Simulation summary

Sc6SbS5 in C2/m, no. 12 was studied in r2SCAN+rVV10, where its ΔEf equals -1.93 eV per atom.
BaLi2As in Pmmn, no. 59 was studied in r2SCAN+rVV10, where its ΔEf equals -0.80 eV per atom.
Within DFT-r2SCAN, TcAl2 in Cmcm is found to have a ΔEf of -0.52 eV per atom.
Within DFT-r2SCAN, Pd32Fe31Mo in I4/mmm, no. 139 is found to have a ΔEf of -0.11 eV per atom.
CdLi2Ge in Fm-3m, no. 225 was studied in r2SCAN+rVV10, where its ΔEf equals -0.25 eV per atom.
ReZn8Mg23Te32 in P-42m, no. 111 was studied in r2SCAN+rVV10, where its ΔEf equals -0.80 eV per atom.
ScBaF5 in C2/c, no. 15 was studied in DFT-r2SCAN, where its ΔEf equals -4.24 eV per atom.
Within DFT-r2SCAN, luzonite-type Ga0.75Al0.25As is found to have a ΔEf of -0.49 eV per atom.